crystal, case, functional, remark, "surface excess energy per unit area relative to the parent crystal, averaged over both sides [J/m²]", energy above the bulk monoclinic (P21/c) polymorph [meV per cation], vacuum level offset ΔE_vac (positive polar face minus negative polar face) [eV]
"freestanding Hf0.5Zr0.5O2 membrane with (011) faces and 12 cation layers, derived from the polar oIII polymorph (Pca2_1)", "polar axis c, Hf and Zr in alternate planes, bare, faces named by its polarization as cut", r²SCAN+rVV10, "not checked against measurements; the film left that phase as it relaxed, and what it became depends on the search", 1.811, 391.8, 0.00